Calculated properties

## ordered NI₀.₅Br₀.₅Cl in P1̄
rVV10 results
hole mass (harmonic mean over directions): 1.289 m_e
shear modulus (Hill average): 4.43 GPa
Young's modulus (Hill average): 11.37 GPa
energy of mixing from NBrCl and NICl in the P-1 structure: 0.843 meV/atom
Poisson's ratio (Hill average): 0.284

## MgSr₂Sb₂ in Cmc2₁
mBEEF results
hole mass (harmonic mean over directions): 0.493 m_e

## MgCsRbBr₃Cl in Imm2
vdW-DF2 results
remark: doubtful
hole mass (harmonic mean over directions): 2.352 m_e

## Ca₂SrSe₃ in P3̄m1
LDA results
hole mass (harmonic mean over directions): 0.361 m_e

## WHfK₂O₆ in Fm3̄m
HSE06 results
remark: doubtful
hole mass (harmonic mean over directions): 1.472 m_e

## MnCs₂Cl₅Br in I4mm
PBEsol results
remark: doubtful
hole mass (harmonic mean over directions): 1.400 m_e

## Sc2Br4ICl in Cm
sX-LDA results
hole mass (harmonic mean over directions): 1.284 m_e

## Zn₃PCl₂I in Pm
PBEsol results
hole mass (harmonic mean over directions): 0.385 m_e
shear modulus (Hill average): 15.45 GPa
Young's modulus (Hill average): 39.66 GPa
Poisson's ratio (Hill average): 0.283
longitudinal speed of sound in a polycrystal: 3.587 km/s

## MgGeTe₂ in P6₃mc
MVS results
hole mass (harmonic mean over directions): 0.786 m_e

## calcium gallate in P2₁
PBEsol results
hole mass (harmonic mean over directions): 1.718 m_e
shear modulus (Hill average): 36.03 GPa
Young's modulus (Hill average): 87.16 GPa
Poisson's ratio (Hill average): 0.210
longitudinal speed of sound in a polycrystal: 4.772 km/s

## In₂CdSiAs₄ in I4̄2m
r²SCAN results
hole mass (harmonic mean over directions): 0.122 m_e

## AgYS₂ in C2
r²SCAN results
hole mass (harmonic mean over directions): 0.637 m_e

## ordered CdS₀.₇₅Te₀.₂₅ in Cm
r²SCAN results
remark: doubtful
hole mass (harmonic mean over directions): 0.349 m_e

## Rb2KInI2Br2 in P2/m
PBEsol results
remark: doubtful
hole mass (harmonic mean over directions): 1.238 m_e

## HfPt2S6 in C2/m
rVV10 results
hole mass (harmonic mean over directions): 1.227 m_e

## Zr₃Sr₂O₈ in C2/m
rVV10 results
hole mass (harmonic mean over directions): 2.233 m_e